Computed values

Calculations on the point defect Va$_\text{Pd}^{×}$ (site 2 of 3) in Pd$_3$PtFe$_4$ in Cmmm, #65 (32-atom cell, from the pure elements) with PET-OMat-S (machine-learned potential) yield a formation energy of 2.16 eV.
With PET-OMat-S (machine-learned potential), we obtain for a neutral Zr vacancy (site 1 of 2) in Zr3Cr2N5 in C2/m (30-atom cell, from the pure elements) a formation energy of 2.19 eV.
With HSE06 hybrid DFT, we obtain for a neutral Ga vacancy in defect stannite ZnGa2Se4 in I-42m (35-atom cell, from the pure elements) (remark: doubtful: it includes the strain energy of another functional's geometry) a formation energy of 4.94 eV.
With SevenNet-0 (machine-learned potential), we obtain for the point defect Va$_\text{Pt}^{×}$ (next to 6 Au and 6 Pt) in Au$_2$Pt$_3$ in P$\bar{3}$m1, #164 (35-atom cell, Au-rich) a formation energy of 0.76 eV.
With PET-OMat-S (machine-learned potential), we obtain for the point defect As$_\text{Sb}^{×}$ in ordered HfSb$_{0.5}$As$_{0.25}$P$_{0.25}$ in P$\bar{3}$m1, #164 (32-atom cell, from the pure elements) a formation energy of -0.73 eV.
Calculations on the point defect Au$_\text{i}^{×}$ in AuRbS$_2$O$_8$ in P$\bar{1}$, #2 (36-atom cell, from the pure elements) with DFT-LDA (remark: doubtful: it includes the strain energy of another functional's geometry) yield a formation energy of 1.62 eV.
With DFT-LDA, we obtain for the point defect Va$_\text{Sb}^{×}$ in Sc$_3$C$_2$Sb in P6$_3$/mmc, #194 (36-atom cell, from the pure elements) (remark: doubtful: it includes the strain energy of another functional's geometry) a formation energy of 1.45 eV.
With DFT (PBEsol), we obtain for a neutral As vacancy (site 3 of 3) in InGa6P4As3 in Cm (42-atom cell, from the pure elements) (remark: doubtful) a formation energy of 3.24 eV.
Calculations on a neutral O vacancy (site 1 of 3) in Ti4O in Pmmm (30-atom cell, Ti-rich) with HSE06 hybrid DFT (remark: doubtful: it includes the strain energy of another functional's geometry) yield a formation energy of 0.12 eV.
Calculations on the point defect Va$_\text{Sc}^{×}$ in InSc$_6$N$_7$ in R$\bar{3}$, #148 (28-atom cell, from the pure elements) with PET-OMat-S (machine-learned potential) yield a formation energy of 8.91 eV.
With MACE-MPA-0 (machine-learned potential), we obtain for the point defect Va$_\text{Pt}^{×}$ (next to 8 Ni and 4 Pt) in Ni$_5$Pt$_5$Fe$_2$ in C2/m, #12 (36-atom cell, from the pure elements) a formation energy of 1.45 eV.
Calculations on a neutral Se vacancy (site 4 of 4) in SnGe4SSe4 in Cm (30-atom cell, from the pure elements) with HSE06 hybrid DFT (remark: doubtful: it includes the strain energy of another functional's geometry) yield a formation energy of 1.57 eV.